According to DFT-r2SCAN, an In atom (bonded to 4 O; 2.60 Å from the defect) at interstitial H (charge +1; as a hydroxyl; nearest metals In at 2.5 Å, In at 2.6 Å, In at 2.7 Å, Zn at 2.9 Å and Ga at 3.2 Å) in amorphous InGaZnO4 of low density (4.75 g/cm³) (remark: not checked against measurements; a learned potential made the glass; without the cell's charged background, about 0.2 eV higher per unit of positive charge; with the core hole its sign may differ) has an initial-state In 1s binding energy relative to the average for indium in the defect-free film of 0.74 eV and a defect-induced initial-state shift in the In 1s binding energy of the same atom of 0.52 eV.
According to DFT-r2SCAN, an In atom (neighbours O at 2.12, 2.14, 2.15, 2.19 and 2.35 Å; H at 1.75 Å; nearest metal Ga at 2.97 Å; 1.75 Å from the defect) at interstitial H (charge -1; as H on metal; nearest metals In at 1.8 Å, In at 1.9 Å, Ga at 2.8 Å, In at 3.4 Å and Ga at 3.5 Å) in amorphous In-Ga-Zn oxide (In:Ga:Zn = 2:1:1) (remark: not checked against measurements; a learned potential made the glass; usually not the lowest form at this charge; without the cell's charged background, about 0.2 eV higher per unit of positive charge; with the core hole its sign may differ) has an initial-state In 1s binding energy relative to the average for indium in the defect-free film of -0.13 eV and a defect-induced initial-state shift in the In 1s binding energy of the same atom of -0.23 eV.
According to DFT-r2SCAN, an In atom (bonded to 5 O; 2.64 Å from the defect) at interstitial H (charge +1; as a hydroxyl; nearest metals In at 2.6 Å, In at 2.7 Å, In at 2.8 Å, Ga at 3.0 Å and In at 3.2 Å) in amorphous In-Ga-Zn-O (In:Ga:Zn = 10:1:1) (remark: not checked against measurements; a learned potential made the glass; without the cell's charged background, about 0.2 eV higher per unit of positive charge; with the core hole its sign may differ) has an initial-state In 1s binding energy relative to the average for indium in the defect-free film of 0.57 eV and a defect-induced initial-state shift in the In 1s binding energy of the same atom of 0.35 eV.
According to DFT-r2SCAN, an In atom (with a share of the trapped electrons; neighbours O at 2.15, 2.21, 2.32, 2.44 and 2.62 Å; nearest metal Ga at 2.66 Å; 1.79 Å from the defect) at an O vacancy (charge 0; the missing O was bonded to 3 In and 1 Ga; nearest metals Ga at 1.5 Å, In at 1.8 Å, In at 2.4 Å, In at 3.3 Å and Ga at 3.3 Å) in a-InGaO (In:Ga = 3:1) (remark: not checked against measurements; a learned potential made the glass; with the core hole its sign may differ) has an initial-state In 1s binding energy relative to the average for indium in the defect-free film of 0.47 eV and a defect-induced initial-state shift in the In 1s binding energy of the same atom of 0.39 eV.